Calculated properties

RPBE gives the (10-14) surface of PrZnGe in P63/mmc a RPBE E_ads(NH3, molecular) of -0.68 eV.
RPBE predicts that an intermetallic La2ZnSnBi3(112) slab in P-4m2 has a RPBE E_ads(NH3, molecular) of -0.72 eV.
RPBE predicts that a (017) slab of yttrium nickel phosphide Y3Ni4P4 in Immm has a RPBE E_ads(NH3, molecular) of -0.80 eV.
RPBE predicts that an intermetallic Sr3Hg2Tl(010) slab in Cmmm has a RPBE E_ads(NH3, molecular) of -0.50 eV.
RPBE predicts that a (010) slab of calcium gallium oxide Ca2Ga2O5 in Ima2 has a RPBE E_ads(NH3, molecular) of -0.91 eV.
RPBE gives a (10-14) slab of hafnium niobium carbide HfNbC2 in R-3m a RPBE E_ads(NH3, molecular) of -0.56 eV.
RPBE predicts that a Hf3CN2(010) slab in Immm has a RPBE E_ads(NH3, molecular) of -0.51 eV.
RPBE gives a Ca7Ge3O2(010) slab in Cmmm a RPBE E_ads(NH3, molecular) of -0.59 eV.
RPBE gives a (010) slab of neodymium cobalt carbide NdCoC2 in Cc a RPBE E_ads(NH3, molecular) of -0.53 eV.